First-principles data

Crystal; System; Theory; Number of solute–outer water hydrogen bonds with the solute as acceptor
[VO(C4H4O6)(OH)(H2O)2]⁰(aq); "octahedral, singlet, ligand bound by 1 alcohol O and 1 carboxyl O, protonated at alcohol O and carboxyl O; ligand, in any protonation state: L-tartrate"; B3LYP-D4/C-PCM with 12 explicit outer waters; 5